Computed values

With r²SCAN on r²SCAN+rVV10 geometries, we obtain for intact adsorbed NH3 on clean (001)-oriented monoclinic HfO2 surface (coverage = 0.95/nm2) (remark: the surface is metastable, as it has a lower form) an adsorbate-induced vacuum level shift relative to the adsorbate-free surface of -0.76 eV.
Calculations on reacted atomic F (turned into HF (with H from the slab, with no bond to the surface)) on SiO2(101) (α-cristobalite, single SiOH: 4.9 nm⁻²) (coverage = 0.61/nm2) with r²SCAN on r²SCAN+rVV10 geometries (remark: other products may be lower) yield an adsorbate-induced vacuum level shift relative to the adsorbate-free surface of 0.15 eV.